Simulation summary

Compound, Symmetry, System, Method, Remark, Result
Ba2InTe4, P2_1/m, "(001) slab, 9.3-Å-thick slab", DFT-HSE06, doubtful: it includes the strain energy of another functional's geometry, surface energy 0.23 J/m2
Sn2Si5, P1, "Ge substituting for Si (site 7 of 10), 1 in 20", DFT-HSE06, -, density of states within about 0.4 eV of the Fermi level 0.041 states/eV per atom
europium(II) chloride, Pnma, "neutral interstitial Cl, 24-atom simulation cell", DFT-PBEsol, -, largest shift of a host atom 2.088 Å
Sn5Si2Ge7, R3m, "neutral vacant Ge site (site 4 of 7), 42-atom simulation cell", DFT-r2SCAN, -, mean outward shift of the defect site's first shell of neighbours -0.471 Å; largest shift of a host atom 0.922 Å